We ran SCAN on a bismuth atom occupying a sulfur lattice site (Bi(S)) in 2H-MoS2 (under +3.6% of biaxial strain in the (0001) plane, 1 in 16) (remark: doubtful: the moment doesn't fit the electron count, so bands are partly filled on this k-mesh) and found that its total spin moment per cell is 0.812 Bohr magnetons and its maximum site-projected spin moment is 0.187 Bohr magnetons.

We ran mBJ on In substituting for Pb in matlockite (PbFCl) in P4/nmm (under -1.5% of biaxial strain in the (001) plane, 12.5% In) and found that its total spin moment per cell is 1 Bohr magnetons and its maximum site-projected spin moment is 0.604 Bohr magnetons.